Simulation summary

HfCl4 adsorbed on a full inhibitor layer of benzoic acid (bound by PhCOOH + NH2* → C7H5O2* + NH3; 4.3 per nm²) on a-Si<sub>3</sub>N<sub>4</sub> with 4.3 NH<sub>2</sub>/nm² and 4.3 NH/nm² (lateral cell area 1.16 nm², under 10 Pa of gas) was studied in transition-state theory on r²SCAN+rVV10 (remark: not checked against measurements; one patch of a glass that a learned potential made; the slab has a lower form; with estimated vibrations), where its log10 of the equilibrium fractional coverage by the intact molecule, ignoring reactions (250 °C) equals -9.5.
Within detailed balance with unit sticking on optB88-vdW//rev-vdW-DF2, SiCl(CH<sub>3</sub>)<sub>3</sub> on Ru(0001) (remark: the same calculation in rev-vdW-DF2 missed its lab check on binding energies) is found to have a log10 of the desorption rate constant in s⁻¹ (200 °C) of 8.1, a log10 of the desorption rate constant in s⁻¹ (300 °C) of 9.4 and a log10 of the desorption rate constant in s⁻¹ (400 °C) of 10.3.
An ordered monolayer of the thiol C18H38S (R-SH → RS* + ½ H2, R = octadecyl) on bare TiN(100) (3.74 molecules per nm², 1 per cell) was studied in BEEF-vdW on rev-vdW-DF2 geometries (remark: this kind of calculation missed its lab check; such changes were mostly too negative), where its change in work function on coating equals 1.48 eV.
Mn diffusion along the coincidence interface of Cu(111) with Si-terminated 3C-SiC(111) (coincidence-site match of 13:9 surface cells, θ = 13.9°, SiC strain -1.4%, -1.4%) was studied in DFT-r2SCAN (remark: this method missed its lab check; an idealized interface), where its activation energy including any defect formation (along [-101]) equals 1.86 eV, its activation energy including any defect formation (along [1-21]) equals 1.86 eV, its activation energy in the easiest direction minus the bulk's equals -0.03 eV and its activation energy in the easiest direction minus the bulk's, plus the segregation energy equals -0.33 eV.
Within ωB97X-D3(BJ), the reactant complex of the gas-phase oxidative addition Rh(acac)(CO) + HI → RhH(acac)I(CO) (singlet; acac: acetylacetonate) is found to have a I-H distance (bond that the reaction breaks) of 1.61 Å, a I-H Mayer bond order (bond that the reaction breaks) of 0.95, a Rh-I distance (bond that the reaction forms) of 2.58 Å, a Rh-I Mayer bond order (bond that the reaction forms) of 0.61, a Rh-H distance (bond that the reaction forms) of 3.14 Å and a Rh-H Mayer bond order (bond that the reaction forms) of 0.00.
A Zn atom (bonded to 5 O; 2.62 Å from the defect) at interstitial H (charge -1; as a hydroxyl; nearest metals Zn at 2.6 Å, In at 2.7 Å, In at 2.7 Å, Ga at 3.0 Å and Ga at 3.3 Å) in low-density a-InGaZnO<sub>4</sub> (ρ = 5.24 g/cm³) was studied in DFT-r2SCAN (remark: not checked against measurements; a learned potential made the glass; metals trap two of the electrons, and in HSE06 such forms are almost never as stable as charge +1; includes a lasting rearrangement of the glass; without the cell's charged background, about 0.2 eV higher per unit of positive charge; with the core hole its sign may differ), where its initial-state Zn 1s binding-energy shift (relative to its element's mean in the defect-free film) equals 0.35 eV and its initial-state Zn 1s binding-energy shift (relative to the same atom without the defect) equals 0.38 eV.
A Cl-for-O substitution neighboring an O monovacancy (ClO–VO) in Cu2 O1 [#224] (charge +1, atom: Cl with 4 Cu at 2.14 to 2.28 Å, part of the defect) was studied in PBEsol ΔSCF on r²SCAN geometries (remark: such values missed their lab check, which had only other elements), where its core-level Cl 2p binding-energy shift (relative to Cl on O's site at charge +1) equals -0.35 eV.
the gas-phase dissociative electron attachment e⁻ + InMePh → InPh + CH3⁻ was studied in B2GP-PLYP-D3(BJ)//ωB97X-D3(BJ) (remark: not checked against measurements), where its thermochemical threshold energy at 0 K equals 0.99 eV.